bare Cu(111) slab, reaction HCOOH → CHO2* + H* (by C-H scission), 0.88 nm² cell | r2SCAN+rVV10 | Bader charge of the reacting Cu atom at the transition state: 0.11 e | Bader charge of the reacting C atom at the transition state: 1.45 e | Bader charge of the reacting H atom at the transition state: -0.08 e
Cu2O(100) with 5.6 bridging OH per nm² (a model of copper's native oxide), reaction Ru(EtCp)2 → C14H17Ru* + H* (by C-H scission, and then H2O leaves to the gas; Ru(EtCp)2 = bis(ethylcyclopentadienyl)ruthenium) at a full inhibitor layer of bis(dimethylamino)dimethylsilane (bound by SiMe2(NMe2)2 + H* → SiC4H12N* + C2H7N; 1.4 per nm²), 1.43 nm² cell | r2SCAN+rVV10 | Bader charge of the reacting Cu atom at the transition state: 0.54 e | Bader charge of the reacting O atom at the transition state: -1.17 e | Bader charge of the reacting C atom at the transition state: -0.43 e | Bader charge of the reacting H atom at the transition state: 0.43 e